First-principles data

[PBEsol ΔSCF on HSE06 geometries] GeO2 on Ge(110), Ge atom (bonded to 4 Ge at 2.45 to 2.46 Å; 6.9 Å into the Ge from the interface) in a stack (remark: atoms' shifts narrowly missed their lab check; one small model of the interface): core-level Ge 2p binding-energy shift (relative to the mean line inside the Ge) = 0.00 eV, initial-state part of the Ge 2p shift (relative to the mean line inside the Ge) = 0.00 eV, final-state (screening) part of the Ge 2p shift (relative to the mean line inside the Ge) = 0.00 eV
[optB88-vdW//r²SCAN+rVV10] clean Ru(0001) surface, reaction Ru(tmm)(CO)3 → C7H5O3Ru* + H* (by C-H scission; Ru(tmm)(CO)3 = tricarbonyl(trimethylenemethane)ruthenium) at a full inhibitor layer of ethanethiol (bound by EtSH → C2H5S* + ½ H2; 6.3 per nm²), less one molecule per cell,, 1.57 nm² surface unit cell (remark: not checked against measurements; the inhibitors move aside, over an unknown barrier): reaction energy (from the separated reactants to the adsorbed products) = 0.62 eV
[r²SCAN+rVV10//rev-vdW-DF2] C2H2* dissociation to 2 CH* on Ir(111) pre-covered with 15.5 Zn atoms/nm², 1.03 nm² surface supercell (remark: the same calculation in rev-vdW-DF2 missed its lab check on clean surfaces' barriers; the saddle has no imaginary mode on a rigid slab): activation barrier from the adsorbed reactant = 2.25 eV, reverse activation barrier from the separately adsorbed products = 0.33 eV, energy of the transition state relative to the gas-phase reactant = 1.16 eV
[ωB97X-D3(BJ)] gaseous GeMeF2⁻, singlet, anion of: difluoro(methyl)germanium: Ge-C distance = 2.024 Å, Ge-F distance (center to ligand) = 1.841 Å, C-Ge-F angle = 94 degrees, F-Ge-F angle = 96 degrees
[r2SCAN meta-GGA] m-HfO2, complex of a carbon-on-oxygen substitution and a sulfur-on-oxygen substitution (CO–SO), charge +4, at a 3-fold site of O, C1 symmetry, local vibrational mode: the 2nd highest of 3, mainly a stretch of O-C (remark: its lab check passed, but had no case like this): harmonic wavenumber = 1134 cm-1, harmonic wavenumber (¹³C in place of ¹²C at the defect's C) = 1104 cm-1, harmonic wavenumber (¹⁸O in place of ¹⁶O at an O 1.34 Å from the defect's C) = 1117 cm-1
[r²SCAN+rVV10] coherent epitaxial Ag film on Hf(0001), 2-layer film (remark: the slab's magnetism may be an artefact): work function = 4.29 eV, shortest distance from the first layer to substrate Hf = 2.97 Å, magnitude of the top layer's Hirshfeld spin moment per atom = 0.00 μB, top layer's d-band centre relative to the Fermi level = -4.10 eV
[CCSD(T)//ωB97X-D3(BJ)] gas-phase ion-pair formation e⁻ + B(vinyl)Cl2 → B(vinyl)Cl⁺ + Cl⁻ + e⁻ (remark: not checked against measurements): thermochemical threshold energy at 0 K = 8.36 eV
[r²SCAN on HSE06 geometries] 3C-SiC, complex of a nitrogen-on-carbon substitution and a missing silicon atom (NC–VSi), 3C polytype, charge 0, spin 3/2, about C3v symmetry, nucleus: Si with 4 C at 1.84 to 1.90 Å, 1.84 Å from the atom with the most spin, mean of 6 alike (remark: a state with opposed spins is lower; not HSE06's ground state; the isotropic part lacks core polarization): isotropic ²⁹Si hyperfine coupling a = 11.0 MHz, axial ²⁹Si hyperfine coupling b (A∥ = a + 2b) = 0.16 MHz
[r2SCAN meta-GGA] amorphous In-Ga-Zn-O (In:Ga:Zn = 4:2:3), O vacancy (charge +1; the missing O was bonded to 1 In, 1 Ga and 2 Zn; nearest metals Ga at 1.9 Å, Zn at 2.2 Å, Zn at 2.2 Å, In at 2.9 Å and Ga at 3.2 Å) (remark: not checked against measurements; a learned potential made the glass; this form is never the stable one in HSE06): standard deviation of the whole ESR pattern from In, Ga and H hyperfine splittings = 51.8 mT, standard deviation of the whole ESR pattern from In, Ga and H hyperfine splittings (without the nucleus that adds most) = 9.5 mT, participation ratio of the spin (as a share of a cell of about 170 atoms) = 0.053
[r2SCAN meta-GGA] amorphous InGaZnO4 with a low mass density of 5.24 g cm⁻³, O atom (bonded to 3 In and 1 Zn; 2.74 Å from the defect) at an O vacancy holding one H (charge -1; as H on metal; the missing O was bonded to 2 In and 2 Zn; nearest metals In at 1.7 Å, Zn at 1.8 Å, In at 2.1 Å, Zn at 2.3 Å and Ga at 3.4 Å) (remark: not checked against measurements; a learned potential made the glass; it may ionize in a larger cell; metals trap two of the electrons, and in HSE06 such forms are almost never as stable as charge +1; without the cell's charged background, about 0.2 eV higher per unit of positive charge; with the core hole its sign may differ): initial-state O 1s binding-energy shift (relative to its element's mean in the defect-free film) = -0.16 eV, initial-state O 1s binding-energy shift (relative to the same atom without the defect) = 0.00 eV
[harmonic transition-state theory on optB88-vdW//rev-vdW-DF2] the reaction Rh(MeCp)(chd)* + H* → Rh(chd)* + MeCpH* on Rh(111), MeCpH: 1-methylcyclopentadiene, chd: 1,3-cyclohexadiene (remark: the same calculation in rev-vdW-DF2 missed its lab check on barriers; the saddle is only one stage's, and another may be higher; DFT didn't follow the whole path; the saddle is mainly another motion than the bond's breaking): log10 of the forward rate constant in s⁻¹ (200 °C, per site at unit coverages) = 2.7, log10 of the forward rate constant in s⁻¹ (300 °C, per site at unit coverages) = 4.4, log10 of the forward rate constant in s⁻¹ (400 °C, per site at unit coverages) = 5.6, log10 of the backward rate constant in s⁻¹ (300 °C, per site at unit coverages) = -8.2
[r2SCAN meta-GGA] Hf0.5Zr0.5O2 in the monoclinic P21/c phase with cation-site fractions of 3.12% Ga and 3.12% Sc and a compensating O-site vacancy fraction of 1.56%, 0 GPa, Hf15Zr15GaScO63 quasirandom supercell, single configuration (remark: not checked against measurements): shortest edge of the pseudocubic cell = 5.137 Å, middle edge of the pseudocubic cell = 5.188 Å, longest edge of the pseudocubic cell = 5.300 Å
[ωB97X-D3(BJ)] gaseous InClI2, name: chlorodiiodoindium: In-Cl distance = 2.300 Å, In-I distance (center to ligand) = 2.587 Å, smallest Cl-In-I angle = 118 degrees, largest Cl-In-I angle = 119 degrees, I-In-I angle = 123 degrees
[r2SCAN meta-GGA] Cl substituting for Si at the coincidence interface of C54 TiSi2(001) with Ru(0001), substituting on the most compressed Si site, one solute atom per 0.79 nm², matched at 1:3 surface cells, rotated by 29.9°, Ru strained by 2% and 1.4%, with a the shortest axis and c the longest (remark: not checked against measurements; an idealized interface, with no sites tried inside the Ru): segregation energy from a substitutional site in bulk TiSi2 (negative if bound) = 0.89 eV
[PBE0-D3(BJ)] gas-phase reaction SiH3(CF3) → SiH2 + CHF3: magnitude of the transition state's imaginary frequency = 1030 cm-1, Si-H distance in the transition state (breaking bond) = 1.529 Å, Si-C distance in the transition state (breaking bond) = 2.402 Å, C-H distance in the transition state (forming bond) = 1.486 Å
[HSE06 hybrid DFT] diamond cubic Si (space group Fd-3m, cubic), gold substitutional (AuSi), q = +1, S = 1, approx. Cs point group (remark: the ground state is unsure): net spin on all the Au atoms = 0.34 electrons, net spin on all the Si atoms = 1.66 electrons